DFT results

tetragonal Gd2Pd2O5 (space group P42/m) | r2SCAN meta-GGA | root-mean-square displacement of Gd along one axis at 298 K 0.071 Å | root-mean-square displacement of Pd along one axis at 298 K 0.062 Å | root-mean-square displacement of O along one axis at 298 K 0.077 Å
HgCdTe2 (space group P3m1) | r²SCAN+rVV10 | root-mean-square displacement of Hg along one axis at 298 K 0.203 Å | root-mean-square displacement of Cd along one axis at 298 K 0.164 Å | root-mean-square displacement of Te along one axis at 298 K 0.146 Å
orthorhombic BaCaV2O7 (space group Pnma) | r2SCAN meta-GGA | root-mean-square displacement of Ba along one axis at 298 K 0.117 Å | root-mean-square displacement of Ca along one axis at 298 K 0.110 Å | root-mean-square displacement of V along one axis at 298 K 0.099 Å | root-mean-square displacement of O along one axis at 298 K 0.134 Å
rhombohedral Y6IrO12 (space group R-3) | r2SCAN meta-GGA | root-mean-square displacement of Y along one axis at 298 K 0.066 Å | root-mean-square displacement of Ir along one axis at 298 K 0.053 Å | root-mean-square displacement of O along one axis at 298 K 0.079 Å
L12 Ni3Ge | r2SCAN meta-GGA | root-mean-square displacement of Ni along one axis at 298 K 0.070 Å | root-mean-square displacement of Ge along one axis at 298 K 0.067 Å
monoclinic Cs6InAs3 (space group P21/m) | r²SCAN+rVV10 | root-mean-square displacement of Cs along one axis at 298 K 0.173 Å | root-mean-square displacement of In along one axis at 298 K 0.126 Å | root-mean-square displacement of As along one axis at 298 K 0.152 Å
MnCo2Ga3 (space group P4/mmm) | r2SCAN meta-GGA | root-mean-square displacement of Mn along one axis at 298 K 0.080 Å | root-mean-square displacement of Co along one axis at 298 K 0.075 Å | root-mean-square displacement of Ga along one axis at 298 K 0.072 Å
double perovskite Ba2MnWO6 | r²SCAN+U | root-mean-square displacement of Ba along one axis at 298 K 0.081 Å | root-mean-square displacement of Mn along one axis at 298 K 0.073 Å | root-mean-square displacement of W along one axis at 298 K 0.056 Å | root-mean-square displacement of O along one axis at 298 K 0.094 Å
cubic Y2ZnSe4 (space group Fd-3m) | r²SCAN+rVV10 | root-mean-square displacement of Y along one axis at 298 K 0.099 Å | root-mean-square displacement of Zn along one axis at 298 K 0.110 Å | root-mean-square displacement of Se along one axis at 298 K 0.099 Å
orthorhombic Sr2YAlS5 (space group Cmc21) | r2SCAN meta-GGA | root-mean-square displacement of Sr along one axis at 298 K 0.109 Å | root-mean-square displacement of Y along one axis at 298 K 0.090 Å | root-mean-square displacement of Al along one axis at 298 K 0.097 Å | root-mean-square displacement of S along one axis at 298 K 0.098 Å
monoclinic La5O2NS4 (space group C2/m) | r2SCAN meta-GGA | root-mean-square displacement of La along one axis at 298 K 0.078 Å | root-mean-square displacement of O along one axis at 298 K 0.089 Å | root-mean-square displacement of N along one axis at 298 K 0.088 Å | root-mean-square displacement of S along one axis at 298 K 0.091 Å
RbYbO2 (space group R-3m) | r2SCAN meta-GGA | root-mean-square displacement of Rb along one axis at 298 K 0.102 Å | root-mean-square displacement of Yb along one axis at 298 K 0.066 Å | root-mean-square displacement of O along one axis at 298 K 0.080 Å
hexagonal Cs3Fe2F9 (space group P63/mmc) | r²SCAN+U | root-mean-square displacement of Cs along one axis at 298 K 0.144 Å | root-mean-square displacement of Fe along one axis at 298 K 0.119 Å | root-mean-square displacement of F along one axis at 298 K 0.148 Å
monoclinic BaLa(BO3)2 (space group C2/c) | r2SCAN meta-GGA | root-mean-square displacement of Ba along one axis at 298 K 0.118 Å | root-mean-square displacement of La along one axis at 298 K 0.104 Å | root-mean-square displacement of B along one axis at 298 K 0.101 Å | root-mean-square displacement of O along one axis at 298 K 0.126 Å
orthorhombic ordered Hg0.25Zn0.75O (space group Pmn21) | r2SCAN meta-GGA | root-mean-square displacement of Hg along one axis at 298 K 0.121 Å | root-mean-square displacement of Zn along one axis at 298 K 0.095 Å | root-mean-square displacement of O along one axis at 298 K 0.096 Å
monoclinic LaYS3 (space group P21/m) | r2SCAN meta-GGA | root-mean-square displacement of La along one axis at 298 K 0.086 Å | root-mean-square displacement of Y along one axis at 298 K 0.085 Å | root-mean-square displacement of S along one axis at 298 K 0.092 Å
rhombohedral GdAlO3 (space group R-3c) | r2SCAN meta-GGA | root-mean-square displacement of Gd along one axis at 298 K 0.069 Å | root-mean-square displacement of Al along one axis at 298 K 0.055 Å | root-mean-square displacement of O along one axis at 298 K 0.078 Å
Mn2CoGa (space group Imm2) | r2SCAN meta-GGA | root-mean-square displacement of Mn along one axis at 298 K 0.073 Å | root-mean-square displacement of Co along one axis at 298 K 0.072 Å | root-mean-square displacement of Ga along one axis at 298 K 0.077 Å
rhombohedral Tl2AgI3 (space group R-3) | r²SCAN+rVV10 | root-mean-square displacement of Tl along one axis at 298 K 0.192 Å | root-mean-square displacement of Ag along one axis at 298 K 0.208 Å | root-mean-square displacement of I along one axis at 298 K 0.159 Å
orthorhombic Sr4AlTaO8 (space group Cmmm) | r2SCAN meta-GGA | root-mean-square displacement of Sr along one axis at 298 K 0.077 Å | root-mean-square displacement of Al along one axis at 298 K 0.062 Å | root-mean-square displacement of Ta along one axis at 298 K 0.053 Å | root-mean-square displacement of O along one axis at 298 K 0.082 Å
tetragonal Ba2Cu2SeSF2 (space group P4mm) | r2SCAN meta-GGA | root-mean-square displacement of Ba along one axis at 298 K 0.095 Å | root-mean-square displacement of Cu along one axis at 298 K 0.170 Å | root-mean-square displacement of Se along one axis at 298 K 0.105 Å | root-mean-square displacement of S along one axis at 298 K 0.112 Å | root-mean-square displacement of F along one axis at 298 K 0.109 Å
hexagonal GdPdP (space group P63/mmc) | r2SCAN meta-GGA | root-mean-square displacement of Gd along one axis at 298 K 0.083 Å | root-mean-square displacement of Pd along one axis at 298 K 0.086 Å | root-mean-square displacement of P along one axis at 298 K 0.091 Å
GaSb | r²SCAN+rVV10 | root-mean-square displacement of Ga along one axis at 298 K 0.107 Å | root-mean-square displacement of Sb along one axis at 298 K 0.099 Å
RbAg2FeV2O8 (space group P-3) | r²SCAN+U | root-mean-square displacement of Rb along one axis at 298 K 0.120 Å | root-mean-square displacement of Ag along one axis at 298 K 0.119 Å | root-mean-square displacement of Fe along one axis at 298 K 0.080 Å | root-mean-square displacement of V along one axis at 298 K 0.076 Å | root-mean-square displacement of O along one axis at 298 K 0.108 Å
I-Cu2MoS4 | r²SCAN+rVV10 | root-mean-square displacement of Cu along one axis at 298 K 0.122 Å | root-mean-square displacement of Mo along one axis at 298 K 0.090 Å | root-mean-square displacement of S along one axis at 298 K 0.114 Å
cubic Tm4RhIn (space group F-43m) | r2SCAN meta-GGA | root-mean-square displacement of Tm along one axis at 298 K 0.092 Å | root-mean-square displacement of Rh along one axis at 298 K 0.096 Å | root-mean-square displacement of In along one axis at 298 K 0.091 Å
tetragonal Mg6ZnCoO8 (space group P4/mmm) | r²SCAN+U | root-mean-square displacement of Mg along one axis at 298 K 0.065 Å | root-mean-square displacement of Zn along one axis at 298 K 0.068 Å | root-mean-square displacement of Co along one axis at 298 K 0.061 Å | root-mean-square displacement of O along one axis at 298 K 0.065 Å
orthorhombic LaYTe3 (space group Cmcm) | r²SCAN+rVV10 | root-mean-square displacement of La along one axis at 298 K 0.109 Å | root-mean-square displacement of Y along one axis at 298 K 0.100 Å | root-mean-square displacement of Te along one axis at 298 K 0.107 Å
melilite-type Er2Be2GeO7 | r2SCAN meta-GGA | root-mean-square displacement of Er along one axis at 298 K 0.065 Å | root-mean-square displacement of Be along one axis at 298 K 0.070 Å | root-mean-square displacement of Ge along one axis at 298 K 0.057 Å | root-mean-square displacement of O along one axis at 298 K 0.074 Å
orthorhombic Sr3AlSb3 (space group Cmce) | r²SCAN+rVV10 | root-mean-square displacement of Sr along one axis at 298 K 0.116 Å | root-mean-square displacement of Al along one axis at 298 K 0.103 Å | root-mean-square displacement of Sb along one axis at 298 K 0.107 Å
cubic TiMnRhSi (space group F-43m) | r2SCAN meta-GGA | root-mean-square displacement of Ti along one axis at 298 K 0.056 Å | root-mean-square displacement of Mn along one axis at 298 K 0.054 Å | root-mean-square displacement of Rh along one axis at 298 K 0.053 Å | root-mean-square displacement of Si along one axis at 298 K 0.063 Å
tetragonal La2IrIn8 (space group P4/mmm) | r2SCAN meta-GGA | root-mean-square displacement of La along one axis at 298 K 0.078 Å | root-mean-square displacement of Ir along one axis at 298 K 0.079 Å | root-mean-square displacement of In along one axis at 298 K 0.105 Å